Calculated properties

## Li3Cu2Ge2 (R-3m)
DFT (r2SCAN) results
Cu 3d partial density of states at the Fermi level per eV per Cu atom: 0.12
Ge 4s partial density of states at the Fermi level per eV per Ge atom: 0.032
Ge 4p partial density of states at the Fermi level per eV per Ge atom: 0.55

## LaPd2In (Pmma)
DFT (r2SCAN) results
La 5d partial density of states at the Fermi level per eV per La atom: 0.55
La 4f partial density of states at the Fermi level per eV per La atom: 0.063
Pd 4d partial density of states at the Fermi level per eV per Pd atom: 0.12
In 5s partial density of states at the Fermi level per eV per In atom: 0.048
In 5p partial density of states at the Fermi level per eV per In atom: 0.34

## PdSbAs (P213)
DFT (r2SCAN) results
Pd 4d partial density of states at the Fermi level per eV per Pd atom: 0.10
Sb 5s partial density of states at the Fermi level per eV per Sb atom: 0.030
Sb 5p partial density of states at the Fermi level per eV per Sb atom: 0.25
As 4s partial density of states at the Fermi level per eV per As atom: 0.026
As 4p partial density of states at the Fermi level per eV per As atom: 0.30

## LaIr2Zn2B (P4/mmm)
DFT (r2SCAN) results
La 5d partial density of states at the Fermi level per eV per La atom: 0.41
La 4f partial density of states at the Fermi level per eV per La atom: 0.049
Ir 5d partial density of states at the Fermi level per eV per Ir atom: 0.15
Zn 3d partial density of states at the Fermi level per eV per Zn atom: 0.008
B 2p partial density of states at the Fermi level per eV per B atom: 0.041

## Ba2AgAu3Zn4 (P-4m2)
DFT (r2SCAN) results
Ba 5d partial density of states at the Fermi level per eV per Ba atom: 0.66
Ag 4d partial density of states at the Fermi level per eV per Ag atom: 0.031
Au 5d partial density of states at the Fermi level per eV per Au atom: 0.051
Zn 3d partial density of states at the Fermi level per eV per Zn atom: 0.004

## CaRhAlSi2 (I-4m2)
DFT (r2SCAN) results
Ca 3d partial density of states at the Fermi level per eV per Ca atom: 0.22
Rh 4d partial density of states at the Fermi level per eV per Rh atom: 0.40
Al 3p partial density of states at the Fermi level per eV per Al atom: 0.091
Si 3p partial density of states at the Fermi level per eV per Si atom: 0.20

## SrSc4Pd5 (P4/mmm)
DFT (r2SCAN) results
Sr 4d partial density of states at the Fermi level per eV per Sr atom: 0.64
Sc 3d partial density of states at the Fermi level per eV per Sc atom: 0.64
Pd 4d partial density of states at the Fermi level per eV per Pd atom: 0.13

## MgMn3Pt12 (P4/mmm)
DFT (r2SCAN) results
Mn 3d partial density of states at the Fermi level per eV per Mn atom: 0.22
Pt 5d partial density of states at the Fermi level per eV per Pt atom: 0.81